First-principles data

| compound | space group | case | method | remark | result |
|---|---|---|---|---|---|
| Mo6Fe3NiN2(001) | P21 | - | DFT-r2SCAN | - | work function 4.31 eV |
| Hf8N7 | Fm-3m | spin-paired calculation | DFT-r2SCAN | - | volume 12.3 Å³/atom |
| TaNb2B4(017) | Immm | - | DFT-PBEsol | - | work function 4.17 eV |
| Mg4HfTi5O16(11-2) | Cm | - | DFT-r2SCAN | - | surface energy 1.19 J/m2 |
| KSmP2S6 | P21 | - | the study of doping limits (r2SCAN+rVV10, against HSE06's band edges) | - | n-type doping limit below the conduction-band bottom 0.98 eV; p-type doping limit above the valence-band top 0.56 eV |
| CaRh2B2O | I4/mmm | - | DFT-r2SCAN | - | volume 12.1 Å³/atom |
| BaPd5Si2(100) | Immm | - | DFT-r2SCAN | - | work function 3.75 eV |
| GaMoO3 | P21/m | - | r2SCAN+U+rVV10 | - | largest atomic moment 1.72 μB; magnetisation 0.00 T; lead of parallel spins over the best other order -75 meV per magnetic atom |
| Mg2GeO4 | Fd-3m | - | DFT-r2SCAN | - | magnetic moment 0.00 μB/atom |
| In6S7 | P21/m | V_In⁰ | r2SCAN+rVV10 | - | change of the net moment by a vacancy 0.00 μB |
| Ba23Sr8VO32 | P4/mmm | - | r2SCAN0 | the magnetic order is undecided | magnetic moment 0.05 μB/atom |
| BaBr4 | P-1 | - | r2SCAN+rVV10 | - | formation energy -1.51 eV/atom |
| TaNi6Ga | P4/mmm | - | DFT-r2SCAN | - | shear modulus 107 GPa; Young's modulus 277 GPa |
| YMn4Si2 | Cmmm | - | DFT-r2SCAN | - | formation energy -0.43 eV/atom |
| CuHg2GaSe4 | I-42m | - | DFT-r2SCAN | - | density 6.93 g/cm³; energy above competing phases 16 meV/atom; cohesive energy 2.62 eV/atom |
| BaVN2 | P4/nmm | - | DFT-HSE06 | - | computed least direct gap 1.63 eV; computed band gap with spin-orbit coupling 1.63 eV |